With GFN1-xTB (tight binding), we obtain for a 2D form of NbSe2 (+1% biaxial strain in its plane) a lowest q = 0 optical phonon frequency ν_opt (minus sign if imaginary) of 110.0 cm^-1.
With MACE-MPA-0 (machine-learned potential), we obtain for I6K2Te in Fm-3m, cubic a lowest q = 0 optical phonon frequency ν_opt (minus sign if imaginary) of -37.97 cm^-1.
With DFT (LDA), we obtain for HfSnO4 in Cmmm (+2% biaxial strain in the (001) plane) a lowest q = 0 optical phonon frequency ν_opt (minus sign if imaginary) of 119.7 cm^-1 and a one-third of the trace of the high-frequency dielectric tensor of 4.600.
With DFT-PBEsol, we obtain for AsNb in I4_1md, tetragonal (+2.4% uniaxial strain along [001]) (remark: doubtful: the k-mesh, or the interpolation on it, may be too coarse) a lowest q = 0 optical phonon frequency ν_opt (minus sign if imaginary) of 145.7 cm^-1.
With GFN1-xTB (tight binding), we obtain for AlGa4InN6 in Cm, monoclinic a lowest q = 0 optical phonon frequency ν_opt (minus sign if imaginary) of 70.37 cm^-1.
With DFT-PBEsol, we obtain for F6Rb2Si in Fm-3m, cubic a lowest q = 0 optical phonon frequency ν_opt (minus sign if imaginary) of 68.50 cm^-1, a one-third of the trace of the high-frequency dielectric tensor of 1.956, a mean long-wavelength refractive index of 1.399 and a signed birefringence (nε − nω) of 0.000. As measured, F6Rb2Si (Fm-3m) has a refractive index of 1.3534 (at 589 nm).
Calculations on beta-NaS in P6_3/mmc, hexagonal (+0.5% biaxial strain in the (0001) plane) with DFT-PBEsol yield a lowest q = 0 optical phonon frequency ν_opt (minus sign if imaginary) of 65.19 cm^-1.
Calculations on GeMgSeTe in P4/mmm, tetragonal with PET-OMAD-S (machine-learned potential) yield a lowest q = 0 optical phonon frequency ν_opt (minus sign if imaginary) of -105.7 cm^-1.
Calculations on ordered W0.5Mo0.5O3 in P4mm, tetragonal (-1% biaxial strain in the (001) plane) with PET-MAD-S 1.6 (machine-learned potential) yield a lowest q = 0 optical phonon frequency ν_opt (minus sign if imaginary) of -126.5 cm^-1.
Calculations on ordered Ge0.125Si0.875 in Pmm2, orthorhombic (+4.5% shear strain between [100] and [010]) with DFT-PBEsol yield a lowest q = 0 optical phonon frequency ν_opt (minus sign if imaginary) of 102.4 cm^-1.
Calculations on hcp Ir with DFT-PBE yield a lowest q = 0 optical phonon frequency ν_opt (minus sign if imaginary) of 118.8 cm^-1.
Calculations on MgSSeZn in P3m1, trigonal with MACE-MPA-0 (machine-learned potential) yield a lowest q = 0 optical phonon frequency ν_opt (minus sign if imaginary) of 72.43 cm^-1.